HSEsol gives CoPtPd2 (space group I-4m2) a DOS within ~0.2 eV of EF of 0.691 states/eV per atom, a DOS spin polarization near EF of -50.14 % and a maximum spin magnetic moment on a single atom of 2.543 μ_B.
DFT-r2SCAN gives Na4HgP2 (space group R-3m) (+1.5% [0001] uniaxial strain, lateral dimensions fixed) a theoretical direct band gap of 1.367 eV.
rev-vdW-DF2 gives anorpiment (arsenic trisulfide) (pressure: 0.5 GPa) a hole effective mass mh* harmonically averaged over directions of 1.186 m_0 and a 50th-percentile optical transition energy of 4.395 eV.
r²SCAN+rVV10 gives NbPt3S8 (space group P-3m1) a DOS within ~0.4 eV of EF of 0.176 states/eV per atom.
MACE-MPA-0 (machine-learned potential) predicts that Ta3W3Ti2 (space group Immm) (remark: without LO-TO splitting) has a highest optical phonon frequency at Γ of 221 cm⁻¹.
MACE-MPA-0 (machine-learned potential) predicts that Sr2PtAl (space group R3m) has a lowest Γ-point phonon frequency excluding acoustic modes (imaginary reported as negative) of 74.23 cm⁻¹.
SCAN gives K2TiBr4I2 (space group C2/m) (pressure: 6 GPa) a theoretical direct band gap of 1.275 eV.
GW (G0W0@r²SCAN) predicts that chalcopyrite-type zinc silicon phosphide (-1.6% isotropic strain within the (110) plane) has a theoretical bandgap energy of 1.87 eV. As measured, unstrained ZnSiP2 (chalcopyrite, I-42d) has a band gap of 2.17 eV.
DFT-r2SCAN predicts that TaAs (tantalum arsenide) (space group Fm-3m) has a mass density of 11.82 g cm⁻³, an average nearest-neighbour interatomic distance of 2.619 angstrom, a lattice parameter a of 5.239 angstrom and a mean distance d_avg of the 6 nearest atoms from the As site of 2.619 angstrom.
TASK predicts that Al2CuInO5 (space group P3m1) has a DOS within ~0.2 eV of EF of 0.418 states/eV per atom, a DOS spin polarization near EF of -63.33 % and a maximum spin magnetic moment on a single atom of 0.111 μ_B.
MACE-MPA-0 (machine-learned potential) gives Ba4Sr6CoPd (space group Pmmm) (remark: without LO-TO splitting) a highest optical phonon frequency at Γ of 137 cm⁻¹.
DFT-r2SCAN gives Rb2K2MgP2 (space group R-3m) (remark: without LO-TO splitting) a highest optical phonon frequency at Γ of 478 cm⁻¹.
LAK gives Sr3Hf2S7 (space group I4/mmm) a hole effective mass mh* harmonically averaged over directions of 0.766 m_0.
DFT-HSE06 predicts that BaCoZnAl (space group R3m) has a theoretical bandgap energy of 0.00 eV.
r²SCAN+rVV10 gives ZrPtSe2Te2 (space group P-3m1) a volume of 25.4 Å³/atom.
PET-OMAD-S (machine-learned potential) predicts that Ru3Pt2Ag (space group Cm) has a volume of 14.4 Å³/atom.